Ba3Sc2O5I2 [I4/mmm] by r2SCAN+rVV10 -> electron eff. mass (ab plane) 0.58 m_e
tetragonal Li₆Te₂S [I4/mmm] by r2SCAN -> electron eff. mass (ab plane) 0.40 m_e, electron effective mass along c 0.39 m_e
triclinic (C₆H₈N₂)(C₆I₂F₄) [P1̄] by r2SCAN+rVV10 -> conduction-band effective mass at 11° to the b direction 2.5 m_e, electron eff. mass (15° off the (100) normal) 3.5 m_e
triclinic C₁₀H₁₁Br₃N₄NiO [P1̄] by r2SCAN+rVV10 -> me* (4° from [100]) 2.2 m_e, electron effective mass at 10° from c* 9.2 m_e, effective electron mass at 15° to the b* axis 27 m_e
monoclinic C₃H₁₀I₃NO₃Pb [C2] by r2SCAN+rVV10 -> electron effective mass along b 0.096 m_e, electron effective mass along c 3.8 m_e
rhombohedral diniobium trioxide [R3̄] by r2SCAN -> electron eff. mass (ab plane) 4.3 m_e, electron effective mass along c 9.2 m_e
Ca4PtO6 [R-3c] by r2SCAN -> electron eff. mass (ab plane) 2.6 m_e, electron effective mass along c 3.7 m_e
Er(HSO₄)₃-II by r2SCAN -> me* (11° from [100]) 1.3 m_e, electron effective mass along b 2.8 m_e, electron effective mass at 11° from c* 3.5 m_e
triclinic Ag₂SeBr₈ [P1̄] by r2SCAN+rVV10 -> me* (13° from [111̄]) 0.33 m_e, me* (18° from [11̄1̄]) 1.9 m_e, me* (8° from [101]) 3.5 m_e
monoclinic AgCuGaF₆ [C2/c] by r2SCAN -> electron effective mass along b 21 m_e, electron effective mass along the a axis 49 m_e
tetragonal Sr₂CuNSe [P4/mmm] by r2SCAN -> electron eff. mass (ab plane) 0.75 m_e, electron effective mass along c 0.19 m_e
Y6WO12 [R-3] by r2SCAN -> electron eff. mass (ab plane) 15 m_e, electron effective mass along c 5.4 m_e